Computed values

PBEsol gives the band of the S-H stretch of hydrogen-bonded SH2 bonded to Zn (the higher in wavenumber of 2 such; one mode per cell) at the reacting site after the step S-H* + SiMe3(NMe2) → S-SiMe3* + HNMe2 on zinc-blende ZnS(110), with one H2S for each top Zn, a third of them split into SH and H (1.2 nm² cell) (remark: the product may have lower forms) an ω_harm of 1803 cm⁻¹.
PBEsol ΔSCF on r2SCAN+rVV10 geometries gives an I atom (bonded to 2 Zn of the surface) of reacted SiH2I2 (split into FH2ISi (with F from the slab, with no bond to the surface) and I (on Zn)) on fluorinated wurtzite ZnO(10-10), with 11.9 F per nm² (coverage 0.75 per nm²) (remark: not checked against measurements; the surface is metastable, as it has a lower form; other products may be lower) an EB(I 3d5/2) − EB(I 3d5/2, I bonded to Si in SiH2I2 gas) of -0.14 eV.
HSE06 predicts that the complex formed by an Y-for-Zr substitution and a F-for-O substitution (Y_Zr–F_O) in ZrSiO4 (I41/amd, No. 141) (charge +1, spin 1/2, about C1 symmetry, nucleus: Zr with 8 O at 2.07 to 2.31 Å, 2.2 Å from the atom with the most spin) (remark: the isotropic part is numerically unsure by about 3 MHz; the isotropic part lacks core polarization) has a ⁹¹Zr hyperfine interaction tensor eigenvalue closest to zero of 10.4 MHz, an intermediate-magnitude principal value of the ⁹¹Zr hyperfine tensor of 11.1 MHz and a largest-magnitude principal value of the ⁹¹Zr hyperfine tensor of 12.6 MHz.
rev-vdW-DF2 predicts that a single Mo-for-Si substitution 0.5 Å deep in the Si/Ti-terminated C54-TiSi2(131) slab (shortest axis a, longest axis c) (remark: this method missed its lab check on pure metals) has a substitution energy of Mo for Si relative to bulk Mo and bulk Si of 0.82 eV and an impurity segregation energy, E(this site) − E(same site type 4.6 Å deep) of -0.87 eV.
PBEsol on r2SCAN geometries predicts that Be on N's site in Ta2N (P-31m) (the lowest of the inequivalent sites) (remark: not checked against measurements) has a defect formation energy of dissolved Be, chemical potentials set by bulk Be and N2 of 4.12 eV.
r2SCAN predicts that cleavage through a sheet of P on N sites in the (10-10) plane of TaN (P-6m2) (WC-type structure, 2.95 P per nm² or 1 per 4 primitive cells of the plane, neutral cell, cut between atomic planes 1.70 Å apart, with N outermost on one side and Ta on the other, with P in the crystal before cleaving) (remark: r2SCAN probably overstates the clean faces' magnetism) has a partial charge on phosphorus from Bader analysis of -1.28 e, a shortest P-Ta interatomic distance of 2.33 Å and a length increase ΔL perpendicular to the sheet of 0.16 Å.
harmonic transition-state theory on r2SCAN+rVV10//rev-vdW-DF2 gives the elementary step AlI3(ads) + CuI(ads) → AlI4(ads) + Cu(ads) on θ-CuAl2(101) (Al/Cu termination) (remark: the same calculation in rev-vdW-DF2 missed its lab check on barriers; further bonds break past the saddle) a log10 of the site-normalized forward rate constant in s⁻¹ at unit coverages, 200 °C of 0.7, a log10 of the site-normalized forward rate constant in s⁻¹ at unit coverages, 300 °C of 2.9, a log10 of the site-normalized forward rate constant in s⁻¹ at unit coverages, 400 °C of 4.4 and a log10 of the reverse rate constant in s⁻¹ at 300 °C, per site at unit coverages of 13.1.
RPBE gives ZnCu (Pm-3m, No. 221) (pure shear stress on the (112) plane in the [-1-11] direction) (remark: so low a stress is rough, and there may be a later peak) a true (Cauchy) shear stress when sheared by 1.4% of 0.13 GPa, a true (Cauchy) shear stress when sheared by 2.4% of 0.23 GPa, a true (Cauchy) shear stress when sheared by 3% of 0.27 GPa, a true (Cauchy) shear stress when sheared by 3.5% of 0.30 GPa, a true (Cauchy) shear stress when sheared by 4.4% of 0.32 GPa and a true (Cauchy) shear stress when sheared by 4.9% of 0.34 GPa.
ωB97X-D3(BJ) gives the product-side complex on the gas-phase ligand-exchange pathway from Ti(CH3)2Br2 + Al(CH3)3 to Ti(CH3)3Br + Al(CH3)2Br (spin singlet) a r(Al–Br) for the bond made in the reaction of 2.42 Å and an Al-Br MBO (bond formed on reaction) of 0.63.
RPBE ΔSCF on r2SCAN+rVV10 geometries predicts that a C atom (in C4F2; bonded to F and 2 C, and to Ta of the surface) of reacted hexafluorobutadiene (split into 4 × F (on Ta) and C4F2 (on Ta)) on clean Ta(110) surface (0.81 nm⁻² coverage) (remark: not checked against measurements; other products may be lower) has a core-level C 1s binding-energy shift (relative to C bonded to 2 C and F in gaseous C4F6, after adding the adsorbate-free surface's work function) of -3.26 eV.
ωB97M-V with measured sublimation enthalpies gives the reaction Co(EtCp)2(g) + 5 CH3CH(CH3)OH(g) → Co(s) + 5 CH3C(CH3)O(g) + 7 C2H4(g) (remark: this method missed its lab check) a reaction enthalpy ΔH at T = 298 K of 4.52 eV.
rev-vdW-DF2 predicts that the band of the N-H stretch of weakly hydrogen-bonded NH bonded to Ga and Si (one mode per cell) at the reacting site after the step N-H* + SiMe3(NMe2) → N-SiMe3* + HNMe2 on GaN(10-10), with one NH2 on each top Ga and one H on each top N (1.0 nm² cell) (remark: the product may have lower forms) has an ω_harm of 3303 cm⁻¹.